Computed values

| Compound | Symmetry | Theory | Remark | Result |
|---|---|---|---|---|
| Rb3Mg2SnCl9 | No. 164 | r2SCAN+rVV10 | - | formation energy relative to the convex hull 33 meV per atom; cohesive energy of the solid 3.49 eV/atom; mass density 3.01 g/cc; E_form (SOC) -2.066 eV/atom |
| K3Tl3MnO8 | No. 166 | r2SCAN | - | electron density-of-states effective mass 0.45 m_0; effective DOS Nc (T = 300 K) 7.5e+18 cm^-3; energy separation to the next conduction band of the same spin 0.86 eV; hole eff. mass 2.1 m_0; mdh* 2.3 m_0; effective valence band density of states (300 K) 8.9e+19 cm^-3 |
| Ca2PaF11 | No. 72 | r2SCAN | - | calculated minimum vertical band gap in the presence of SOC 2.17 eV |
| C16H10N4 | No. 14 | r2SCAN+rVV10 | - | formation energy relative to the convex hull 224 meV per atom; cohesive energy of the solid 5.47 eV/atom; mass density 1.54 g/cc |
| RbNa2GaO3 | Cmcm | r2SCAN | - | electron effective mass m* 0.37 m_0 |
| Sr2RhSn8 | No. 123 | r2SCAN | - | R at λ = 450 nm 66 %; R at λ = 550 nm 72 %; R at λ = 633 nm 73 %; R at λ = 650 nm 73 % |
| Ga3AsTe3 | No. 8 | r2SCAN+rVV10 | - | N_4s(EF) of Ga in states/(eV·Ga atom) 0.00; N_4p(EF) of Ga in states/(eV·Ga atom) 0.00; N_4s(EF) of As in states/(eV·As atom) 0.00; N_4p(EF) of As in states/(eV·As atom) 0.002; N_5s(EF) of Te in states/(eV·Te atom) 0.00; N_5p(EF) of Te in states/(eV·Te atom) 0.012 |
| Co3ZnAl2 | No. 123 | r2SCAN | metallic, and in good metals electrons carry most of the heat | electronic thermal conductivity κe at 300 K estimated using the Wiedemann-Franz law 160 W m-1 K-1; B/G 1.28; speed of sound (longitudinal) 6.51 km/s; transverse elastic wave velocity vt 4.03 km/s; Debye velocity 4.45 km/s; Debye temp. 588 K; minimum phonon thermal conductivity 1.6 W m-1 K-1 |